Computed values

According to r2SCAN, ZrTaGa₄ (Pmma) has a density of 9.09 g/cm³, a cohesive energy of 4.56 eV/atom and a states at Fermi level of 0.32 per eV per atom. According to r2SCAN, Ag₂WO₄ (P2₁/c) (non-spin-polarized) has a density of 8.12 g/cm³ and a cohesive energy of 4.99 eV/atom. When Ag2WO4 (high-temperature, Pnn2) is measured, the density is 7.88 g/cm³.